Simulation summary

| crystal | system | functional | result |
|---|---|---|---|
| gaseous CuCl(CNMe) | name: chloro(methyl isocyanide)copper | ωB97X-D3(BJ) | interatomic distance d(Cu-Cl) 2.099 Å; r(Cu-C) (center to ligand) 1.847 Å; ∠C–Cu–Cl 180 ° |
| reactant complex of the gas-phase ligand exchange CuCl + SiH3N(CH3)2 → Cu(N(CH3)2) + SiH3Cl | spin-zero state | ωB97X-D3(BJ) | d(Cu–Cl) for the bond broken by the reaction 2.09 Å; Mayer bond order of the Cu–Cl bond broken in the reaction 1.01; d(Si–N) for the bond broken by the reaction 1.78 Å; Mayer bond order of the Si–N bond broken in the reaction 0.89; copper–nitrogen distance for the bond that the reaction forms 1.96 Å; Cu–N Mayer BO (bond made in the reaction) 0.48 |
| the gas-phase ligand exchange CuCl + Al(CH3)3 → Cu(CH3) + Al(CH3)2Cl | - | ωB97X-D3(BJ) | internuclear separation of the reacting Cu–Cl bond in the first reactant 2.08 Å; Mayer bond order (MBO) of the reactive Cu–Cl bond in the first reactant 0.94; first reactant's Hirshfeld charge on copper 0.42 e; reacting Al-C bond distance in reactant 2 1.96 Å; Mayer bond index for the Al-C bond that reacts in the second reactant 1.05; net atomic charge of Al in the second reactant from Hirshfeld analysis 0.59 e |
| gas-phase formation of Cu(SiH3) and SiH3Cl from CuCl and Si2H6 by silylation | - | ωB97X-D3(BJ) | internuclear separation of the reacting Cu–Cl bond in the first reactant 2.08 Å; Mayer bond order (MBO) of the reactive Cu–Cl bond in the first reactant 0.94; first reactant's Hirshfeld charge on copper 0.42 e; reacting Si–Si bond distance in reactant 2 2.33 Å; Si-Si Mayer bond order (reacting bond, second reactant) 0.95; Hirshfeld atomic charge of Si at the reaction center in reactant 2 0.2 e |